cubic NbHfK2O6 (Fm-3m) by hybrid DFT (HSE06) => electronic density of states near the Fermi level (within about 0.2 eV) 0.444 states/eV per atom
Ru5Cu (P-6m2) by DFT (PBEsol) => second-order elastic constant C33 521.8 GPa, second-order elastic constant C44 115.5 GPa, Drude ħω_p (rms average over x, y and z) 6.688 eV, Drude ħω_p (ab-plane component) 7.460 eV, free-carrier plasma energy in the c direction 4.786 eV, mean ρ0 × λ over crystal directions 6.014 10⁻¹⁶ Ω m²
triclinic Hg5CdS4Se2 (P1) by BEEF-vdW => average electron effective mass 0.48 mₑ
monoclinic ZnCd5Se4Te2 (Cm) by hybrid DFT (HSE06) => a 16.23 angstrom, lattice parameter b 4.393 angstrom, lattice parameter c 10.47 angstrom, density 5.528 g/cc, average nearest-neighbor distance 2.632 angstrom, β (conventional cell) 105.3 degrees
monoclinic InAlPtBa (Cm) by DFT (LDA) => calculated VBM–CBM gap 0.00 eV
Sr3ZnCuO5 (Imm2) by DFT (r2SCAN) => electronic density of states near the Fermi level (within about 0.4 eV) 0.072 states/eV per atom, highest Γ-point phonon frequency of the simulation cell 535.5 cm⁻¹
orthorhombic ordered Mg0.5Zn0.5S0.25Te0.75 (Pmm2) by DFT (r2SCAN) => wavenumber of the lowest-lying optical phonon at the Brillouin zone centre (negative if imaginary) 49.08 cm⁻¹, average high-frequency dielectric constant 5.971, orientationally averaged refractive index in the long-wavelength limit 2.444
trigonal MoBaSbO6 (P312) by DFT (PBEsol) => cell volume per atom 15.5 A^3/atom
tetragonal Au2Ti (I4/mmm) by LDA (VWN) => electronic density of states near the Fermi level (within about 0.2 eV) 0.773 states/eV per atom, average Fermi velocity 1.657 10⁵ m/s, highest spin magnetic moment among all atomic sites 0.000 μB
Zn2HfO4 (C2/m) by DFT (r2SCAN) => cell volume per atom 12.7 A^3/atom
trigonal AlGa2As3 (P3m1) by optB88-vdW => calculated minimum direct band gap 0.537 eV
tetragonal ordered Sr0.5Ca1.5Zn (P4/mmm) by DFT (PBEsol) (remark: without LO-TO splitting) => highest optical phonon frequency at Γ 181 cm⁻¹
ZnAl2SnP4 (I-42m) by hybrid DFT (HSE06) (remark: without LO-TO splitting) => highest optical phonon frequency at Γ 429 cm⁻¹
orthorhombic Nb2WHfC4 (Pmmm) by WC => calculated VBM–CBM gap 0.00 eV
monoclinic ordered Cs1.5Rb0.5LiP (Pm), uniaxial ε_[100] = +3%, ε⊥ = 0 by r²SCAN+D3(BJ)-ATM => average high-frequency dielectric constant 5.441, orientationally averaged refractive index in the long-wavelength limit 2.333
K2SrSiO4 (I-42m) by DFT (r2SCAN) (remark: doubtful) => direction-averaged hole mass mh (harmonic mean) 2.791 mₑ
tetragonal Al3MgBa (I-4m2), under uniaxial strain of +2% in the [100] direction by SevenNet-l3i5 (machine-learned potential) (remark: without LO-TO splitting) => highest optical phonon frequency at Γ 272 cm⁻¹
tetragonal MnInCu2Se4 (I-42m) by PET-OMat-S (machine-learned potential) => ΔHf -0.38 eV/atom
tetragonal Pt6TiIn (P4/mmm) by DFT (LDA) => ΔHf -0.69 eV/atom
CdHgMg4S6 (P3m1) by DFT (PBEsol) => average electron effective mass 0.20 mₑ
ReO3-type HfCaF6 by DFT (LDA) => ε(0) 5.5
Cs2KRbCa4Sb4 (I4mm) by DFT (r2SCAN) => highest Γ-point phonon frequency of the simulation cell 224.8 cm⁻¹, ΔH_mix relative to CsRbCa2Sb2 (P4mm) and CsKCa2Sb2 (P4mm) 0.109 meV atom⁻¹
monoclinic GaSCl (P21/m) by PET-OMat-S+D3(BJ) (machine-learned potential) => wavenumber of the lowest-lying optical phonon at the Brillouin zone centre (negative if imaginary) 65.07 cm⁻¹
cubic BeSiB (F-43m), cell parameters taken from BeAlB by r²SCAN+SOC => electronic density of states near the Fermi level (within about 0.2 eV) 0.342 states/eV per atom, average Fermi velocity 10.33 10⁵ m/s, Drude ħω_p (rms average over x, y and z) 10.05 eV, mean ρ0 × λ over crystal directions 5.405 10⁻¹⁶ Ω m²
monoclinic BiYK2Se4 (P2/m) by DFT (PBEsol) (remark: doubtful) => direction-averaged hole mass mh (harmonic mean) 0.852 mₑ
RhPtCu2Te8 (C2/m) by PET-OMat-S (machine-learned potential) => cell volume per atom 25.5 A^3/atom
TiTaW2Mo4 (P4/mmm) by DFT (PBEsol) => electronic density of states near the Fermi level (within about 0.2 eV) 0.559 states/eV per atom, Voigt–Reuss–Hill shear modulus 109.3 GPa, isotropic Young's modulus in the Voigt–Reuss–Hill (VRH) scheme 287.9 GPa, second-order elastic constant C11 400.0 GPa, second-order elastic constant C12 214.5 GPa, second-order elastic constant C13 168.2 GPa
monoclinic In2TlCsI4 (P2/m), under uniaxial strain of -1% in the [010] direction by SCAN0 => calculated VBM–CBM gap 3.46 eV
monoclinic Al2Se5 (C2/m) by r²SCAN+rVV10 => average electron effective mass 0.28 mₑ
tetragonal Cr2Zr2Sc4ON (I4/mmm) by DFT (r2SCAN) => electronic density of states near the Fermi level (within about 0.2 eV) 0.718 states/eV per atom, spin polarisation of the electronic states near the Fermi level -3.16 %, highest spin magnetic moment among all atomic sites 3.989 μB
hexagonal ordered Ta0.5Nb1.5CN (P-6m2) by DFT (r2SCAN) => a 3.033 angstrom, lattice parameter c 10.95 angstrom, density 9.745 g/cc, average nearest-neighbor distance 2.197 angstrom
KBa2SbO5 (Immm) by revPBE0 => calculated minimum direct band gap 5.049 eV